DFT results

crystal; case; method; remark; Ea relative to separately adsorbed reactants [eV]
cyclo[CCCH2CH2CH(O)CCH2CH]_ad + O_ad → cyclo[CCCH2CH2CH(O)CCHCH]_ad + OH_ad on the (100) surface of Ir; -; optB88-vdW//rev-vdW-DF2; the same calculation in rev-vdW-DF2 missed its lab check; 1.13
reaction ZrCp2Cl2* + AlI2* → ZrCp2Cl* + AlClI2* on Al-terminated D023-ZrAl3(110); -; rev-vdW-DF2; "this method missed its lab check; a lower minimum lies just before the saddle; the top lies below the separated reactants or products"; -0.11
the reaction RhCp(CO)2* + H* → Rh(CO)2* + CpH* on Rh(211) precovered with 11.2 H per nm²; 1.78 nm² cell; RPBE//rev-vdW-DF2; "an adsorbate's ring lies on the surface, and has nearly left its metal; the barrier may be too low, as DFT didn't follow the whole path; DFT didn't follow the whole path"; 0.76
the reaction Al(CH3)2Cl* + CuCl* → Al(CH3)2Cl2* + Cu* on Al/Cu-terminated η2-CuAl(001) (axes b < c < a); -; optB88-vdW//rev-vdW-DF2; the same calculation in rev-vdW-DF2 missed its lab check; 0.84
reaction Mo(C6H6)2* + O* → Mo(C6H6)* + cyclo[CH(O)CHCHCHCHCH]* on Mo(321); -; optB88-vdW//rev-vdW-DF2; "the same calculation in rev-vdW-DF2 missed its lab check; an adsorbate's ring lies on the surface, and has nearly left its metal; the barrier may be far too high, as the path may not begin at the reactant's lowest pose; only an estimate, as no saddle converged"; 2.48
reaction Ru(chd)(CO)3* + O* → Ru(CO)3* + cyclo[CH(O)CH2CH2CHCHCH]* on Ru(10-15) precovered with 5.9 O per nm²; 1.69 nm² cell, chd: 1,3-cyclohexadiene; RPBE//rev-vdW-DF2; "a ligand is bound by another atom than usual; the layer rearranges into a higher form than its reference, and a lower one may exist; an adsorbed state may be short-lived; the barrier may be far too high, as the path may not begin at the reactant's lowest pose; the search may have missed a lower arrangement of the layer; only an estimate, as no saddle converged"; 1.91
the reaction HfCpN* + H* → HfN* + CpH* on Hf/N-terminated HfN(100); -; optB88-vdW//rev-vdW-DF2; "the same calculation in rev-vdW-DF2 missed its lab check; the saddle is only one stage's, and another may be higher; DFT didn't follow the whole path"; 2.19
Al(CH3)2ClF* + RuF4* → Ru(CH3)F4* + Al(CH3)ClF* on RuAl(110) (Al/Ru termination); -; r2SCAN+rVV10//rev-vdW-DF2; "the same calculation in rev-vdW-DF2 missed its lab check; an adsorbate has partly split; the energy of spin polarization is rev-vdW-DF2's; only an estimate, as no saddle converged; the slab's lower magnetic state isn't used; further bonds break past the saddle"; 1.07